Computed values

Task: estimate the DFT-r2SCAN result for the 237Np Mössbauer spectrum of SrNpO2(SeO3)2 in P-1.
Answer: isomer shift against NpAl2 (Np) -47 mm/s

Q: What does DFT-r2SCAN give for the 237Np Mössbauer spectrum of rhombohedral NpY3Na3S8 in R-3m, rhombohedral?
A: The isomer shift against NpAl2 (Np) is -4 mm/s.

Task: estimate the DFT-r2SCAN result for the 237Np Mössbauer spectrum of Li2ScNpO6 in R3.
Answer: isomer shift against NpAl2 (Np) -85 mm/s, quadrupole coupling (Np) -1.82 mm/s, field gradient Vzz (Np) -0.93 ×10²¹ V/m² and field gradient's asymmetry (Np) 0.00

Q: What does DFT-r2SCAN give for the 237Np Mössbauer spectrum of monoclinic NpPb2Na3S6 in C2/m, monoclinic?
A: The isomer shift against NpAl2 (Np) is -19 mm/s.

Task: estimate the DFT-r2SCAN result for the 237Np Mössbauer spectrum of orthorhombic NpTh2BaN5 in Immm, orthorhombic.
Answer: isomer shift against NpAl2 (Np) -39 mm/s

Q: What does DFT-r2SCAN give for the 237Np Mössbauer spectrum of cubic OsNiNpU in F-43m, cubic?
A: The isomer shift against NpAl2 (Np) is -17 mm/s.

Task: estimate the DFT-r2SCAN result for the 237Np Mössbauer spectrum of monoclinic TaNpO6 in C2/m, monoclinic.
Answer: isomer shift against NpAl2 (Np) -84 mm/s, quadrupole coupling (Np) 5.64 mm/s, field gradient Vzz (Np) 2.88 ×10²¹ V/m² and field gradient's asymmetry (Np) 0.21

Task: estimate the r2SCAN+rVV10 result for the 237Np Mössbauer spectrum of rhombohedral NpOCl in R-3m, rhombohedral.
Answer: isomer shift against NpAl2 (Np) 24 mm/s

Task: estimate the r2SCAN+rVV10 result for the 237Np Mössbauer spectrum of monoclinic Np2Tl3NaTe6 in C2/m, monoclinic.
Answer: isomer shift against NpAl2 (Np) 5 mm/s

Q: What does r2SCAN+rVV10 give for the 237Np Mössbauer spectrum of tetragonal NpRb2S4 in I4/mmm, tetragonal?
A: The isomer shift against NpAl2 (Np) is -34 mm/s.

Task: estimate the r2SCAN+rVV10 result for the 237Np Mössbauer spectrum of monoclinic NpAc2Rb2S6 in C2/m, monoclinic.
Answer: isomer shift against NpAl2 (Np) -3 mm/s

Q: What does DFT-r2SCAN give for the 237Np Mössbauer spectrum of tetragonal NpK3O2F5 in I41/amd, tetragonal?
A: The isomer shift against NpAl2 (Np) is -54 mm/s.

Q: What does DFT-r2SCAN give for the 237Np Mössbauer spectrum of Pb2MnNpS5 in Cmc21?
A: The isomer shift against NpAl2 (Np) is -3 mm/s.

Q: What does r2SCAN+rVV10 give for the 237Np Mössbauer spectrum of tetragonal NpRa2S6 in P42/nmc, tetragonal?
A: The isomer shift against NpAl2 (Np) is 3 mm/s.

Q: What does DFT-r2SCAN give for the 237Np Mössbauer spectrum of orthorhombic Np2CdMgO8 in Cmmm, orthorhombic?
A: The isomer shift against NpAl2 (Np) is -56 mm/s.

Q: What does r2SCAN+rVV10 give for the 237Np Mössbauer spectrum of NpBr4 in C2/m?
A: The isomer shift against NpAl2 (Np) is 1 mm/s.

Q: What does r2SCAN+rVV10 give for the 237Np Mössbauer spectrum of Ba2InNpS6 in P21/c?
A: The isomer shift against NpAl2 (Np) is -21 mm/s.

Task: estimate the DFT-r2SCAN result for the 237Np Mössbauer spectrum of orthorhombic Na3NpO6H2 in Fdd2, orthorhombic.
Answer: isomer shift against NpAl2 (Np) -81 mm/s, quadrupole coupling (Np) -127.36 mm/s, field gradient Vzz (Np) -65.1 ×10²¹ V/m² and field gradient's asymmetry (Np) 0.29

Task: estimate the DFT-r2SCAN result for the 237Np Mössbauer spectrum of Sr2CaNpO6 in P21/c.
Answer: isomer shift against NpAl2 (Np) -63 mm/s

Task: estimate the DFT-r2SCAN result for the 237Np Mössbauer spectrum of triclinic AuNpP2O8 in P-1, triclinic.
Answer: isomer shift against NpAl2 (Np) -34 mm/s

Task: estimate the r2SCAN+rVV10 result for the 237Np Mössbauer spectrum of rhombohedral NpY3Na3Te8 in R-3m, rhombohedral.
Answer: isomer shift against NpAl2 (Np) 8 mm/s

Task: estimate the DFT-r2SCAN result for the 237Np Mössbauer spectrum of monoclinic Pu2NpLi3Se6 in C2/m, monoclinic.
Answer: isomer shift against NpAl2 (Np) 22 mm/s

Q: What does r2SCAN+rVV10 give for the 237Np Mössbauer spectrum of triclinic Np2AgK2Se6 in P-1, triclinic?
A: The isomer shift against NpAl2 (Np) is -4 mm/s.

Task: estimate the r2SCAN+rVV10 result for the 237Np Mössbauer spectrum of PdNpBr6 in C2/m.
Answer: isomer shift against NpAl2 (Np) -1 mm/s

Task: estimate the r2SCAN+rVV10 result for the 237Np Mössbauer spectrum of monoclinic NpHI2 in Cm, monoclinic.
Answer: isomer shift against NpAl2 (Np) 28 mm/s

Task: estimate the DFT-r2SCAN result for the 237Np Mössbauer spectrum of monoclinic Np2Li3KS6 in C2/m, monoclinic.
Answer: isomer shift against NpAl2 (Np) -4 mm/s

Task: estimate the r2SCAN+rVV10 result for the 237Np Mössbauer spectrum of monoclinic NpTlS2F in P21/m, monoclinic.
Answer: isomer shift against NpAl2 (Np) -5 mm/s

Q: What does r2SCAN+rVV10 give for the 237Np Mössbauer spectrum of orthorhombic NpCuTlTe3 in Cmcm, orthorhombic?
A: The isomer shift against NpAl2 (Np) is 7 mm/s.

Task: estimate the r2SCAN+rVV10 result for the 237Np Mössbauer spectrum of monoclinic NpPaK2Se4 in P2/m, monoclinic.
Answer: isomer shift against NpAl2 (Np) 22 mm/s

Q: What does DFT-r2SCAN give for the 237Np Mössbauer spectrum of monoclinic NpScSr2S6 in P21/c, monoclinic?
A: The isomer shift against NpAl2 (Np) is -21 mm/s.

Q: What does DFT-r2SCAN give for the 237Np Mössbauer spectrum of Rb3AgNp2O9 in P-3m1?
A: The isomer shift against NpAl2 (Np) is -74 mm/s.

Q: What does DFT-r2SCAN give for the 237Np Mössbauer spectrum of Cs3Np2Cl9 in R-3c?
A: The isomer shift against NpAl2 (Np) is 27 mm/s.